First-principles data

Formula; System; Functional; Remark; Result
reaction Al(iPr-amd)I* → Al(iPr-amd)* + I* on Al-terminated θ-CuAl2(001); iPr-amd: N,N'-diisopropylacetamidinate; r2SCAN+rVV10//rev-vdW-DF2; the same calculation in rev-vdW-DF2 missed its lab check; reaction barrier measured from the adsorbed reactant 0.26 eV
amorphous InGaZnO4 quenched at 270 K/ps; "Zn atom (bonded to 4 O; 2.92 Å from the defect) at an O vacancy (charge +2; the missing O was bonded to 1 In and 3 Zn; nearest metals Zn at 1.9 Å, Zn at 2.1 Å, In at 2.6 Å, Zn at 2.9 Å and Ga at 3.3 Å)"; r²SCAN; "not checked against measurements; a learned potential made the glass; includes a lasting rearrangement of the glass; without the cell's charged background, about 0.2 eV higher per unit of positive charge; with the core hole its sign may differ"; "initial-state Zn 1s binding energy relative to the average for zinc in the defect-free film 0.38 eV; initial-state contribution to the Zn 1s binding energy shift, referenced to the same atom with no defect present 0.04 eV"
bare Mo(110); "reaction [C5H14NSi]* + Mo(MeCp)(CO)2(NO) → MeCp* + [C5H14NSi]Mo(CO)2(NO)* (Mo(MeCp)(CO)2(NO) = dicarbonyl(methylcyclopentadienyl)(nitrosyl)molybdenum) at a full inhibitor layer of (dimethylamino)trimethylsilane (bound by SiMe3(NMe2) → SiC5H14N* + ½ H2; 2.0 per nm²), 1.54 nm² cell"; r2SCAN+rVV10; "not checked against measurements; from a constrained structure, not a true saddle"; "transition-state level, with the zero of energy at the separated reactants 1.75 eV; reaction barrier from the adsorbed state 2.28 eV"
ferroelectric orthorhombic hafnium dioxide; Cu interstitial defect (Cu_i), in the most stable geometry along its diffusion pathway; GGA-PBEsol; "the supercell may bias an open shell's anisotropy; not checked against measurements"; "lowest eigenvalue of the elastic dipole tensor in charge state +2, with the Fermi level at the VBM (positive for lattice expansion) 9.5 eV; P2 (principal elastic dipole components ordered P1 ≤ P2 ≤ P3, positive = expansive), q = +2, EF = E_VBM 10.5 eV; P_max(q = +2, EF = E_VBM), largest eigenvalue of the elastic dipole tensor (positive = expansion) 20.9 eV"